Simulation summary

When hexagonal Au₂Ga₂HfLa in P6̄m2 is calculated with MACE-MPA-0 (machine-learned potential), the shear modulus (Hill average) is 42.86 GPa, the Young's modulus (Hill average) is 111.5 GPa, the elastic constant C11 is 180.0 GPa, the elastic constant C12 is 86.12 GPa, the elastic constant C13 is 55.53 GPa and the elastic constant C33 is 117.2 GPa. We ran MACE-MPA-0 (machine-learned potential) on cubic BCo₆Ta₂ in Fm3̄m and found that its shear modulus (Hill average) is 116.7 GPa, its Young's modulus (Hill average) is 301.8 GPa, its elastic constant C11 is 383.3 GPa, its elastic constant C12 is 172.6 GPa, its elastic constant C44 is 125.0 GPa and its Poisson's ratio (Hill average) is 0.293. When monoclinic NiPtSb₄ in P2/m is calculated with MACE-MPA-0 (machine-learned potential), the shear modulus (Hill average) is 44.50 GPa, the Young's modulus (Hill average) is 115.5 GPa, the Poisson's ratio (Hill average) is 0.298, the longitudinal speed of sound in a polycrystal is 4.162 km/s, the transverse speed of sound in a polycrystal is 2.232 km/s and the elastic Debye temperature is 261.1 K. When Fe2Pt2PdNi in Cm is calculated with SevenNet-l3i5 (machine-learned potential), the shear modulus (Hill average) is 61.68 GPa, the Young's modulus (Hill average) is 167.0 GPa, the Poisson's ratio (Hill average) is 0.354, the longitudinal speed of sound in a polycrystal is 4.503 km/s, the transverse speed of sound in a polycrystal is 2.141 km/s and the elastic Debye temperature is 299.5 K. When monoclinic Fe₃S₄V₂ in Cm is calculated with MACE-MPA-0 (machine-learned potential), the shear modulus (Hill average) is 32.82 GPa, the Young's modulus (Hill average) is 81.55 GPa, the highest zone-centre vibration of the computed cell is 318.0 cm⁻¹, the energy of mixing from V5S4 and Fe5S4 in the I4/m structure is 17.62 meV/atom, the Poisson's ratio (Hill average) is 0.242 and the longitudinal speed of sound in a polycrystal is 4.273 km/s. We ran MACE-MPA-0 (machine-learned potential) on trigonal CHfMoN in P31m and found that its shear modulus (Hill average) is 56.02 GPa, its Young's modulus (Hill average) is 153.4 GPa, its elastic constant C11 is 277.8 GPa, its elastic constant C12 is 179.4 GPa, its elastic constant C13 is 124.1 GPa and its elastic constant C33 is 347.4 GPa. When tetragonal Pd₆SiZn in I4/mmm is calculated with PET-OMat-S (machine-learned potential), the shear modulus (Hill average) is 48.50 GPa, the Young's modulus (Hill average) is 132.2 GPa, the elastic constant C11 is 220.1 GPa, the elastic constant C12 is 115.3 GPa, the elastic constant C13 is 143.5 GPa and the elastic constant C33 is 194.9 GPa. We ran PET-OMAD-S (machine-learned potential) on RuRh2Pt6 in C2/m and found that its shear modulus (Hill average) is 114.6 GPa, its Young's modulus (Hill average) is 301.2 GPa, its Poisson's ratio (Hill average) is 0.314, its longitudinal speed of sound in a polycrystal is 4.735 km/s, its transverse speed of sound in a polycrystal is 2.464 km/s and its elastic Debye temperature is 337.1 K.